Simulation summary

PET-OMat-S (machine-learned potential) predicts that Ag2B2SSe3 (space group C2) (C2 order with 33% unlike pairs) has a GH of 14.82 GPa, an E_VRH of 41.75 GPa, a highest Γ-point phonon frequency of the simulation cell of 628.3 cm^-1, an E_rel (reference: C2 ordering, 50% unlike pairs) of 4.638 meV per atom, a Hill-averaged Poisson ratio of 0.408 and a polycrystalline P-wave velocity of 4.117 km s⁻¹.

MACE-MPA-0 (machine-learned potential) predicts that NbMoAl6 (space group P4/mmm) has a GH of 102.1 GPa, an E_VRH of 252.2 GPa, a single-crystal elastic constant C11 of 238.2 GPa, a single-crystal elastic constant C12 of 162.9 GPa, a single-crystal elastic constant C13 of 69.39 GPa and a single-crystal elastic constant C33 of 345.3 GPa.

PET-OMat-S (machine-learned potential) gives MgZrCo2 (space group Fm-3m) a GH of 66.81 GPa, an E_VRH of 170.8 GPa, a single-crystal elastic constant C11 of 210.9 GPa, a single-crystal elastic constant C12 of 86.98 GPa, a single-crystal elastic constant C44 of 70.26 GPa and a Hill-averaged Poisson ratio of 0.278.

MACE-MPA-0 (machine-learned potential) gives ScTiP2 (space group R-3m) (at the lattice parameters of ScHfP2) a GH of 68.42 GPa, an E_VRH of 155.6 GPa, a single-crystal elastic constant C11 of 153.0 GPa, a single-crystal elastic constant C12 of 19.66 GPa, a single-crystal elastic constant C13 of 35.18 GPa and a single-crystal elastic constant C33 of 157.9 GPa.

PET-OMat-S (machine-learned potential) gives Ir2CoCuAl2 (space group P4mm) a GH of 100.7 GPa, an E_VRH of 259.2 GPa, a single-crystal elastic constant C11 of 295.2 GPa, a single-crystal elastic constant C12 of 156.3 GPa, a single-crystal elastic constant C13 of 156.0 GPa and a single-crystal elastic constant C33 of 301.6 GPa.

SevenNet-0+D3(BJ) (machine-learned potential) gives CdMnSe2 (space group R3m) (remark: not the ground state) a GH of 10.38 GPa, an E_VRH of 29.16 GPa, a single-crystal elastic constant C11 of 67.80 GPa, a single-crystal elastic constant C12 of 45.99 GPa, a single-crystal elastic constant C13 of 39.69 GPa and a single-crystal elastic constant C33 of 74.96 GPa.

PET-OMat-S (machine-learned potential) predicts that MoReGaC (space group P-3m1) (on the lattice of MoMnGaC) has a GH of 90.40 GPa, an E_VRH of 244.2 GPa, a single-crystal elastic constant C11 of 334.9 GPa, a single-crystal elastic constant C12 of 193.4 GPa, a single-crystal elastic constant C13 of 264.6 GPa and a single-crystal elastic constant C33 of 421.2 GPa.

PBEsol gives K2PdF3Cl (space group Amm2) a GH of 11.09 GPa, an E_VRH of 28.33 GPa, a Hill-averaged Poisson ratio of 0.278, a polycrystalline P-wave velocity of 3.277 km s⁻¹ and a speed of sound (shear waves, polycrystal) of 1.818 km s⁻¹.

optB88-vdW predicts that Pb4Po3Te (space group Pm-3m) has a GH of 22.74 GPa, an E_VRH of 57.37 GPa, a single-crystal elastic constant C11 of 109.4 GPa, a single-crystal elastic constant C12 of 5.43 GPa and a single-crystal elastic constant C44 of 12.08 GPa.

PET-OMat-S (machine-learned potential) gives Sc2ZrAs3 (space group I4/mmm) a GH of 54.72 GPa, an E_VRH of 138.0 GPa, a single-crystal elastic constant C11 of 164.6 GPa, a single-crystal elastic constant C12 of 90.03 GPa, a single-crystal elastic constant C13 of 33.48 GPa and a single-crystal elastic constant C33 of 224.5 GPa.

SevenNet-0 (machine-learned potential) predicts that CsNa2Bi (space group R3m) has a GH of 5.72 GPa, an E_VRH of 14.38 GPa, a single-crystal elastic constant C11 of 22.08 GPa, a single-crystal elastic constant C12 of 8.24 GPa, a single-crystal elastic constant C13 of 4.33 GPa and a single-crystal elastic constant C33 of 13.98 GPa.

PBEsol gives MnRu2PtNi4 (space group P4/mmm) a GH of 113.3 GPa, an E_VRH of 294.8 GPa, a single-crystal elastic constant C11 of 353.3 GPa, a single-crystal elastic constant C12 of 194.4 GPa, a single-crystal elastic constant C13 of 200.8 GPa and a single-crystal elastic constant C33 of 324.2 GPa.

MACE-MPA-0 (machine-learned potential) gives MoCuCo (space group P21/m) a GH of 61.51 GPa, an E_VRH of 167.5 GPa, a Hill-averaged Poisson ratio of 0.362, a polycrystalline P-wave velocity of 5.417 km s⁻¹, a speed of sound (shear waves, polycrystal) of 2.522 km s⁻¹ and a ΘD (elastic) of 364.3 K.

PBEsol predicts that Mg3GaN3 (space group P63/mmc) has a GH of 29.44 GPa, an E_VRH of 80.23 GPa, a single-crystal elastic constant C11 of 142.5 GPa, a single-crystal elastic constant C12 of 79.97 GPa and a single-crystal elastic constant C13 of 51.65 GPa.

PET-OMAD-S (machine-learned potential) gives LiVOsSn (space group F-43m) a GH of 45.90 GPa, an E_VRH of 126.1 GPa, a single-crystal elastic constant C11 of 208.7 GPa, a single-crystal elastic constant C12 of 144.8 GPa, a single-crystal elastic constant C44 of 58.50 GPa and a Hill-averaged Poisson ratio of 0.373.

rVV10 predicts that Mo2Pt2Se5Te3 (space group P3m1) has a GH of 22.99 GPa, an E_VRH of 58.76 GPa, a single-crystal elastic constant C11 of 115.5 GPa, a single-crystal elastic constant C12 of 33.60 GPa, a single-crystal elastic constant C13 of 30.94 GPa and a single-crystal elastic constant C33 of 38.08 GPa.